Simulation summary

With hybrid DFT (HSE06), we obtain for the (011̄8) surface plane of rhombohedral MgHgTe₂ (R3m, no. 160) (top layer MgHgTe₂, then MgHgTe₂, from the bulk band edges) an ionization energy of 5.7 eV.
Calculations on H in an interstitial position in tetragonal Ba₄Sn₃O₁₀ (I4/mmm, no. 139) with hybrid DFT (HSE06) yield a transition level above valence band (+1/0) of 3.11 eV and a transition level below conduction band (+1/0) of 0.01 eV.
Calculations on rhombohedral Cu₂TcBr₆ (R3̄, no. 148) with r2SCAN+rVV10 yield a layer thickness between outermost nuclei of 2.99 Å, a layer spacing in the crystal of 6.09 Å and a shortest contact between layers of 3.80 Å.
Calculations on the (001) surface of Zn2SnGeN4 (I-4) (ending in Zn (out of ZnSn) over 2 N, from the bulk band edges) with DFT (r2SCAN) yield an electron affinity of 3.9 eV.
With DFT (r2SCAN), we obtain for the (001) surface plane of orthorhombic Sm₃OsO₇ (Cmcm, no. 63) (top layer 2 O, then SmOs, from the bulk band edges) (remark: 4f levels left out) an ionization energy of 5.3 eV.
With DFT (r2SCAN), we obtain for a self-trapped hole in Mg5SeS4 (I4/mmm) a trapping energy of 0.03 eV, a level above valence band of 0.61 eV and a distortion energy of 0.58 eV.
Calculations on the (110) surface of Hg2GeSiP4 (I-4) (ending in P over HgGe, from the bulk band edges) with hybrid DFT (HSE06) yield an electron affinity of 4.0 eV.
With r2SCAN+rVV10 with HSE06 band edges, we obtain for the Ga vacancy in tetragonal Ga₄SnSb₂Se (I4̄2m, no. 121) (at the chemical potential limit most favorable to the defect) (remark: further charges may be stable) a formation energy with Fermi level at valence band top (charge +1) of 1.92 eV, a formation energy with Fermi level at valence band top (charge -1) of 2.08 eV, a formation energy with Fermi level at valence band top (charge -2) of 2.68 eV and a formation energy with Fermi level at valence band top (charge -3) of 3.24 eV.
Calculations on Li on Ga's site next to Zn on Ga's site in beta-Ga2O3 (C2/m) with hybrid DFT (HSE06) yield a transition level above valence band (0/-1) of 1.62 eV, a transition level below conduction band (0/-1) of 2.56 eV, a transition level above valence band (-1/-2) of 1.84 eV, a transition level below conduction band (-1/-2) of 2.35 eV, a transition level above valence band (-2/-3) of 2.29 eV and a transition level below conduction band (-2/-3) of 1.89 eV.
With r2SCAN with HSE06 band edges, we obtain for Cl on O's site in Ba5Pt2O9 (P321) (site 6g at 0.18 0.49 0.03) a transition level above valence band (+1/0) of 1.61 eV, a transition level below conduction band (+1/0) of 2.06 eV, a transition level above valence band (0/-1) of 1.90 eV and a transition level below conduction band (0/-1) of 1.78 eV.
Calculations on the (110) surface plane of orthorhombic Ba₄Nb₁₄O₂₃ (Cmmm, no. 65) (top layer O, then O, Ba and NbO) with DFT (r2SCAN) yield a work function of 3.4 eV.
With hybrid DFT (HSE06), we obtain for a P-for-Si substitution adjacent to a F-for-O substitution in tetragonal hafnium silicate (HfSiO₄) (I4₁/amd, no. 141) (remark: shallow levels aren't counted) a highest stable charge of 2 e.